Calculated properties

Q: What does PBEsol on r2SCAN+rVV10 geometries give for a tetragonal BaTiO3(001) film (space group P4mm) between two short-circuited SrO-terminated SrRuO3(001) electrodes (17 cation planes thick, ending in TiO2, cubic perovskite SrRuO3 strained to fit the film, abrupt single-domain model, with Zr in place of all the outermost cations at its top interface, polarized toward the top interface) (remark: the same calculation in HSE06 missed its lab check)?
A: The electron Schottky barrier height with polarization pointing away from the interface is 0.92 eV, the Φn (P pointing toward the interface) is 0.37 eV, the Φp (P pointing away from the interface) is 0.89 eV and the hole barrier height for polarization directed toward the interface is 1.44 eV.

Q: What does RPBE on r2SCAN+rVV10 geometries give for the Mo/o-Hf0.5Zr0.5O2/Mo stack in short circuit ((001)-oriented Pca2_1 film, (110)-oriented metal) (thickness 8 cation layers, ordered alloy, bcc-Mo strained to the film's in-plane lattice, single domain, abrupt interfaces, cubic fluorite as the polarization reference, top interface enriched by 1/2 F per outermost cation, polarization pointing down) (remark: the same calculation in HSE06 missed its lab check)?
A: The electron Schottky barrier height with polarization pointing away from the interface is 1.23 eV, the Φn (P pointing toward the interface) is 1.34 eV, the Φp (P pointing away from the interface) is 2.92 eV and the hole barrier height for polarization directed toward the interface is 2.80 eV.

Task: estimate the RPBE on r2SCAN+rVV10 geometries result for a zero-bias junction of w-GaN(0001) with Ti-terminated TiC(111) on both sides (8-cation-layer monodomain film, abrupt interfaces, NaCl-type TiC strained to match) (remark: the same calculation in HSE06 missed its lab check; a band edge is near the Fermi level in r2SCAN+rVV10, so carriers may spill into the film; in GaN, electron barriers came out too high and hole barriers too low).
Answer: electron Schottky barrier height with polarization pointing away from the interface -0.06 eV, Φn (P pointing toward the interface) 0.78 eV, Φp (P pointing away from the interface) 2.07 eV and hole barrier height for polarization directed toward the interface 1.23 eV

Task: estimate the r2SCAN+rVV10 result for a shorted capacitor of wurtzite AlN (0001) between Ir(110) electrodes (8 cation planes thick, fcc Ir strained to fit the film, abrupt single-domain model) (remark: the same calculation in HSE06 missed its lab check).
Answer: electron Schottky barrier height with polarization pointing away from the interface 3.34 eV, Φn (P pointing toward the interface) 2.80 eV, Φp (P pointing away from the interface) 1.57 eV and hole barrier height for polarization directed toward the interface 2.11 eV

Q: What does PBEsol on r2SCAN+rVV10 geometries give for FE PbTiO3 (tetragonal, P4mm, (001) orientation) between the Rh-terminated faces of two RhAl(001) electrodes shorted together (16 cation planes thick, ending in TiO2 below and PbO above, CsCl-type RhAl strained to fit the film, abrupt single-domain model, polarized away from the top interface) (remark: the same calculation in HSE06 missed its lab check; the electrode is strained by up to 7.8%; carriers spilled into the film in r2SCAN+rVV10, so barriers and fields reflect a pinned band edge, not the interface)?
A: The electron Schottky barrier height with polarization pointing away from the interface is 0.70 eV, the Φn (P pointing toward the interface) is -0.35 eV, the Φp (P pointing away from the interface) is 0.95 eV and the hole barrier height for polarization directed toward the interface is 2.00 eV.

Q: What does HSE06 band edges on the r2SCAN+rVV10 line-up give for the W/o-Hf0.5Zr0.5O2/W stack in short circuit ((001)-oriented Pca2_1 film, (110)-oriented metal) (8 cation monolayers of ordered alloy, misfit taken up by straining the bcc W, abrupt interfaces, no domain walls, 1/2 ML of O added at the top interface (ML = one per outermost cation), upward polarization referred to cubic fluorite) (remark: this method missed its lab check)?
A: The electron Schottky barrier height with polarization pointing away from the interface is 1.96 eV, the Φn (P pointing toward the interface) is 1.83 eV, the Φp (P pointing away from the interface) is 3.82 eV and the hole barrier height for polarization directed toward the interface is 3.94 eV.

Task: estimate the HSE06 band edges on the r2SCAN+rVV10 line-up result for a zero-bias junction of w-Al0.67Sc0.33N(0001) with Al-terminated CoAl(001) on both sides (thickness 8 cation layers, zigzag-chain ordering of the minority cation, CoAl in the CsCl structure strained to the film's in-plane lattice, single domain, abrupt interfaces) (remark: this method missed its lab check; sensitive to spin).
Answer: electron Schottky barrier height with polarization pointing away from the interface 0.97 eV, Φn (P pointing toward the interface) 1.88 eV, Φp (P pointing away from the interface) 3.33 eV and hole barrier height for polarization directed toward the interface 2.42 eV

Q: What does LDA on r2SCAN+rVV10 geometries give for a shorted capacitor of wurtzite Al0.67Sc0.33N (0001) between Pt(111) electrodes (8 cation planes thick, ordered alloy with zigzag chains of the rarer cation, fcc Pt strained to fit the film, abrupt single-domain model, with 1/3 N removed and 1/3 O added for each outermost cation at its top interface, polarized toward the top interface) (remark: the same calculation in HSE06 missed its lab check)?
A: The electron Schottky barrier height with polarization pointing away from the interface is 1.45 eV, the Φn (P pointing toward the interface) is 1.14 eV, the Φp (P pointing away from the interface) is 1.23 eV and the hole barrier height for polarization directed toward the interface is 1.54 eV.